First-principles data

Crystal, Space group, Case, Theory, Remark, Highest zone-center phonon frequency [cm⁻¹]
Ba3BeN2O, P4/mmm, -, HSE06, without LO-TO splitting, 1206
Nb5V, Cmmm, at 7.5 GPa, PBEsol, without LO-TO splitting, 247
P2O3 (phosphorus(III) oxide), Fdd2, -, PBEsol, without LO-TO splitting, 963
MgZr3N, Pmmm, "-3.6% uniaxial strain along [100], other dimensions held", PET-OMAD-S (machine-learned potential), without LO-TO splitting, 607